{"formula": "A15 Nb3Ge", "sg": "Pm-3n", "case": "Mg substituting for Nb, 16.7% Mg", "xc": "r2SCAN+D3(BJ)", "density of states within about 0.4 eV of the Fermi energy [states/eV per atom]": 0.653}
{"formula": "Co2NiCu3Al6", "sg": "Cm", "xc": "DFT (r2SCAN)", "density of states within about 0.4 eV of the Fermi energy [states/eV per atom]": 0.296, "spin polarisation of the electronic states near the Fermi level [%]": -13.50}
{"formula": "LaAu10Ag2", "sg": "P-1", "xc": "WC", "density of states within about 0.4 eV of the Fermi energy [states/eV per atom]": 0.297}
{"formula": "La2IrPt3Ga4", "sg": "P-4m2", "case": "neutral Ga interstitial, 30-atom cell", "xc": "DFT (PBEsol)", "density of states within about 0.4 eV of the Fermi energy [states/eV per atom]": 0.511}
{"formula": "Co2Fe4Ni5Pt5", "sg": "Amm2, No. 38", "case": "neutral cobalt antisite on the nickel site (Co_Ni) (site 4 of 4), 32 atoms per supercell", "xc": "r2SCAN+rVV10", "density of states within about 0.4 eV of the Fermi energy [states/eV per atom]": 0.590, "spin polarisation of the electronic states near the Fermi level [%]": -45.98, "total magnetization of the cell [μB]": 44.57, "maximum local spin moment [μB]": 3.327}
{"formula": "Ni5RuTa2", "sg": "Cmmm, No. 65", "xc": "r2SCAN+rVV10", "density of states within about 0.4 eV of the Fermi energy [states/eV per atom]": 0.474}
{"formula": "C5Ta2V2W", "sg": "R3m, No. 160", "case": "neutral vacant carbon site (Va_C) (site 3 of 5), 40 atoms per supercell", "xc": "DFT (r2SCAN)", "remark": "doubtful: the cells may differ in a second way, such as a distortion that only some of them made, so their differences needn't come from the stated change", "density of states within about 0.4 eV of the Fermi energy [states/eV per atom]": 0.442}
{"formula": "AsBa4", "sg": "R-3m, No. 166", "xc": "r2SCAN+SOC", "density of states within about 0.4 eV of the Fermi energy [states/eV per atom]": 1.031}
{"formula": "Al5NiTi", "sg": "R3m, No. 160", "case": "cadmium atom occupying an aluminum lattice site (Cd_Al) (site 5 of 5), 1 in every 20 substituted", "xc": "HISS", "density of states within about 0.4 eV of the Fermi energy [states/eV per atom]": 0.370}
{"formula": "ordered HfSe1.75Te0.25", "sg": "P3m1, No. 156", "case": "chlorine atom occupying a selenium lattice site (Cl_Se) (site 2 of 7), 4.76% Cl substitution", "xc": "rev-vdW-DF2", "density of states within about 0.4 eV of the Fermi energy [states/eV per atom]": 0.220}
{"formula": "PtCoGe", "sg": "P3m1", "case": "neutral Co vacancy (4-fold site), 36-atom cell", "xc": "DFT (PBEsol)", "density of states within about 0.4 eV of the Fermi energy [states/eV per atom]": 0.722, "spin polarisation of the electronic states near the Fermi level [%]": -1.65, "maximum local spin moment [μB]": 0.082}
{"formula": "ordered TiTa0.5Nb0.5C2", "sg": "Pmmm, No. 47", "case": "boron atom occupying a carbon lattice site (B_C) (next to 2 Ta and 4 Ti), 1 in every 16 substituted", "xc": "hybrid DFT (HSE06)", "density of states within about 0.4 eV of the Fermi energy [states/eV per atom]": 0.214}